First-principles data

[DFT-r2SCAN] 4H-SiC [P63mc], Gd on C's site, 4H polytype, quasi-cubic (k) C site, charge +2, 1 unpaired electron, Gd relaxed off the site: Gd displacement from the ideal lattice site = 0.98 angstrom